PBEsol predicts that the (010) surface of AgAl3 in Pmmn (6.0 Å film) (remark: doubtful) has a density of states N(E) averaged over approximately EF ± 0.2 eV of 0.488 states/eV per atom.

r²SCAN predicts that Zr3N2 in R3m has a density of states N(E) averaged over approximately EF ± 0.4 eV of 0.628 states/eV per atom.

vdW-DF-C09 gives Bi substituting for Sn in Cu10Sn3 in P63/m (1 in 6) (remark: doubtful: it includes the strain energy of another functional's geometry) an energy of substitution of 1.10 eV.

r²SCAN predicts that neutral V_W in tungsten titanium carbide WTiC2 in No. 25 (32-atom cell, μi = μi(pure element)) has a defect formation energy of 4.20 eV.

HSE06 predicts that a (101) slab of Hf-In-Sn compound Hf4InSn in No. 124 (8.6 Å thick film) has a calculated band gap of 0.00 eV.

r²SCAN predicts that the (111) surface of ScRh3 in Pm-3m (4.5 Å film) has a density of states N(E) averaged over approximately EF ± 0.2 eV of 1.568 states/eV per atom.

optPBE-vdW predicts that the titanium vanadium tantalum germanide Ti2VTa3Ge3 in No. 38 has a ΔEf of -0.37 eV/atom.

PBEsol gives Si substituting for Al (4-fold site) in MgInAlO4 in Cm (1 in 4) (remark: doubtful) a net spin magnetic moment per cell of 0.124 Bohr magnetons and a largest single-site spin moment (m_max) of 0.013 Bohr magnetons.

PBEsol gives the nickel zinc carbide Ni6Zn2C in No. 123 a unit cell dimension a of 3.701 Å, a lattice parameter c of 6.924 Å, a density of 8.665 g/cc, a mean nearest-neighbour distance of 2.122 Å and a mean Ni NN distance of 2.050 Å.

r²SCAN predicts that a (010) slab of lead cadmium zinc selenide PbCd2ZnSe4 in No. 8 (4.2 Å thick film) has a calculated minimum direct band gap of 2.751 eV.

HISS+SOC gives a (11-20) slab of Ba-Pt-Zn-In compound BaPtZnIn in No. 160 (4.5 Å thick film) a calculated band gap of 0.00 eV.

LDA gives an ultrathin sheet of MgSnSi2O6 (remark: doubtful) a conduction band minimum below the vacuum level of 1.17 eV.